First-principles data

* O3-NaScO2 (R-3m), n-type carriers: HSE06 + SOC 600 K Seebeck coefficient when doped to 1e+18 carriers per cubic centimeter -704 μV K⁻¹, 600 K Seebeck coefficient when doped to 1e+19 carriers per cubic centimeter -506 μV K⁻¹, 600 K Seebeck coefficient when doped to 1e+20 carriers per cubic centimeter -310 μV K⁻¹, 600 K Seebeck coefficient when doped to 1e+21 carriers per cubic centimeter -135 μV K⁻¹
* BiWSbO6 (C2), n-type carriers: r²SCAN + SOC 600 K Seebeck coefficient when doped to 1e+18 carriers per cubic centimeter -604 μV K⁻¹, 600 K Seebeck coefficient when doped to 1e+19 carriers per cubic centimeter -406 μV K⁻¹, 600 K Seebeck coefficient when doped to 1e+20 carriers per cubic centimeter -211 μV K⁻¹, 600 K Seebeck coefficient when doped to 1e+21 carriers per cubic centimeter -66 μV K⁻¹
* BaZn2O3 (Immm), n-type carriers: HSE06 + SOC 600 K Seebeck coefficient when doped to 1e+18 carriers per cubic centimeter -439 μV K⁻¹, 600 K Seebeck coefficient when doped to 1e+19 carriers per cubic centimeter -246 μV K⁻¹, 600 K Seebeck coefficient when doped to 1e+20 carriers per cubic centimeter -90 μV K⁻¹
* InGaTeO6 (P-31c), n-type carriers: HSE06 + SOC 600 K Seebeck coefficient when doped to 1e+18 carriers per cubic centimeter -411 μV K⁻¹, 600 K Seebeck coefficient when doped to 1e+19 carriers per cubic centimeter -220 μV K⁻¹, 600 K Seebeck coefficient when doped to 1e+20 carriers per cubic centimeter -73 μV K⁻¹